First-principles data

Q: What does r2SCAN+rVV10 with HSE06 band edges give for I4/mmm TiAl3(001) on Cmc21 SrBi2Ta2O9(100) (remark: this method failed a lab check: a barrier's change between two metals on one substrate)?
A: The Schottky barrier height for electrons is 0.676 eV and the Schottky barrier height for holes is 3.06 eV.

Q: What does r2SCAN+rVV10 with HSE06 band edges give for Pnma LaGaO3(001) on Pm-3m SrTiO3(110), fit 2?
A: The valence band offset of LaGaO3 with respect to SrTiO3 is -0.119 eV and the conduction band offset of LaGaO3 with respect to SrTiO3 is 2.05 eV.

Q: What does r2SCAN with hybrid band edges give for the 4H-SiC–amorphous Hf2Sc2O7 interface (remark: a learned potential made the glass)?
A: The hole injection barrier is 2.08 eV.

Task: estimate the r2SCAN+rVV10 result for LaSe(100) on a MgGeAs2(101) substrate, fit 3.
Answer: shortest interatomic distance across the interface 2.80 Å and interfacial dipole -1.28 eV

Q: What does HSE06 with r2SCAN's spin-orbit shift give for WSi2N4 on phosphorene?
A: The calculated bandgap of phosphorene is 1.55 eV and the calculated bandgap of WSi2N4 is 2.73 eV.

Q: What does r2SCAN+rVV10 give for Al(111) on an YPt3(111) substrate, fit 2?
A: The work of separation W_sep is 4.03 J/m2, the shortest interatomic distance across the interface is 2.52 Å and the work function difference (Al minus YPt3) is -0.230 eV.

Q: What does r2SCAN+rVV10 give for TiSb2(101) on a Tl(10-11) substrate?
A: The work of separation W_sep is 1.08 J/m2, the shortest interatomic distance across the interface is 2.95 Å and the work function difference (TiSb2 minus Tl) is 0.780 eV.

Q: What does r2SCAN+rVV10 with HSE06 band edges give for P21/c Bi2O3(010) on P63/mmc WSe2(0001)?
A: The valence band offset of Bi2O3 with respect to WSe2 is -0.764 eV and the conduction band offset of Bi2O3 with respect to WSe2 is 0.880 eV.

Task: estimate the r2SCAN+rVV10 result for CuTe(001) on a GaGeTe(0001) substrate.
Answer: shortest interatomic distance across the interface 3.85 Å and interfacial dipole -0.0291 eV

Q: What does r2SCAN+rVV10 with HSE06 band edges give for an AlAs(110)/cubic GeTe(100) heterostructure?
A: The valence band offset of AlAs with respect to GeTe is -1.19 eV and the conduction band offset of AlAs with respect to GeTe is 0.512 eV.

Task: estimate the HSE06 result for RbY(SeO3)2 [Pnma].
Answer: calculated minimum direct band gap 5.65 eV and calculated Eg (with SOC) 5.62 eV

Task: estimate the a dielectric-dependent hybrid + SOC result for the LaAlxSc1−xO3 (x = 0.5)–KNbO3 heterointerface, pseudomorphic on La0.5Bi0.5Al0.5Sc0.5O3(001) (remark: this method failed a lab check: barrier for electrons).
Answer: conduction band offset of KNbO3 with respect to LaAl0.5Sc0.5O3 -3.41 eV